First-principles data

RbTaMoSe4 [Pmm2], neutral Se vacancy; r2SCAN+rVV10; change in total cell magnetization due to one vacancy 0.00 Bohr magnetons
ordered Hg₀.₂₅Cd₀.₅Zn₀.₂₅O [P3m1, No. 156], neutral vacancy on the cadmium sublattice (V_Cd); r2SCAN; change in total cell magnetization due to one vacancy 0.00 Bohr magnetons
NbAlMg₂O₆ [R3, No. 146], neutral vacancy on the oxygen sublattice (V_O); LDA; change in total cell magnetization due to one vacancy 0.00 Bohr magnetons
Bi₂Sr₉Te₆ [P-3m1, No. 164], neutral vacancy on the tellurium sublattice (V_Te); r2SCAN+rVV10; change in total cell magnetization due to one vacancy 0.00 Bohr magnetons
V₂Sr₃O₈ [R-3m, No. 166], neutral vacancy on the oxygen sublattice (v_O); r2SCAN+U; change in total cell magnetization due to one vacancy 0.00 Bohr magnetons
Hf₃ScMnN₅ [Cm, No. 8], neutral vacancy on the nitrogen sublattice (V_N); r2SCAN; change in total cell magnetization due to one vacancy 0.92 Bohr magnetons
Al₁₂Cd₄BaSe₉S₁₂ [Cm, No. 8], neutral vacancy on the cadmium sublattice (V_Cd); r2SCAN+rVV10; change in total cell magnetization due to one vacancy 0.00 Bohr magnetons
Mn₆Li₅O₁₆ [R32, No. 155], neutral vacancy on the oxygen sublattice (V_O); r2SCAN; change in total cell magnetization due to one vacancy 2 Bohr magnetons
Zr6Co5Bi6 [Pmm2], neutral Zr vacancy; r2SCAN; change in total cell magnetization due to one vacancy 0.00 Bohr magnetons
half-Heusler SnNiZr [F-43m, No. 216], neutral vacancy on the nickel sublattice (V_Ni); r2SCAN; change in total cell magnetization due to one vacancy 0.00 Bohr magnetons
Ti₂ScMnO₆ [R3, No. 146], neutral vacancy on the oxygen sublattice (V_O); r2SCAN; change in total cell magnetization due to one vacancy 0.35 Bohr magnetons
LaBe3N3 [Pm-3n], neutral N vacancy; r2SCAN; change in total cell magnetization due to one vacancy 1 Bohr magnetons
α-Al2O3 [R-3c], neutral O vacancy; r2SCAN; change in total cell magnetization due to one vacancy 0.00 Bohr magnetons
Mn₃Y₂Te₃O₁₈ [R-3c, No. 167], neutral vacancy on the oxygen sublattice (V_O); r2SCAN+rVV10; change in total cell magnetization due to one vacancy 0.00 Bohr magnetons
OsTeS [P2₁3, No. 198], neutral vacancy on the tellurium sublattice (V_Te); r2SCAN+rVV10; change in total cell magnetization due to one vacancy 0.00 Bohr magnetons
Al₂GaSe₃ [C2/m, No. 12], neutral vacancy on the selenium sublattice (V_Se); r2SCAN+D4; change in total cell magnetization due to one vacancy 0.00 Bohr magnetons